When the (0001) surface of TiW2 (P-3m1) (16.5 Å film) is calculated with PET-MAD-S 1.6 (machine-learned potential), the surface energy σ is 4.04 J/m2. When SnSi3 (P-6m2) is calculated with DFT-r2SCAN (remark: doubtful), the DOS within ~0.4 eV of EF is 0.075 states/eV per atom.